Calculated properties

Calculations on PbGe2 (space group I41/amd) with LDA (remark: doubtful: it includes the strain energy of another functional's geometry) yield a formation energy of 0.23 eV/atom.

Calculations on Ca3BPO3 (space group P63/mmc, no. 194) with r²SCAN yield a formation energy of -2.60 eV/atom.